RuPd7 (Fm-3m), substitutional molybdenum on the ruthenium site (MoRu), 1 out of 4 | PBEsol (remark: doubtful) | N(E) within ~0.4 eV of E_F: 1.505 states/eV per atom | total spin magnetic moment of the cell: 3.6 Bohr magnetons | maximum site-projected spin moment: 0.547 Bohr magnetons
YAuSi(11-20) surface (P63mc), thickness t = 8.5 Å | PET-OMAD-S (machine-learned potential) | specific surface energy: 1.46 J/m^2
InGa2P3(100) surface (C2/m), thickness t = 11.9 Å | r2SCAN | specific surface energy: 0.85 J/m^2
ordered WS1.5Se0.5 (Pc), neutral tungsten interstitial (W_i), 48 atoms per supercell, pure elements as reference | r²SCAN+D3(BJ) | defect formation enthalpy ΔH_f: 5.13 eV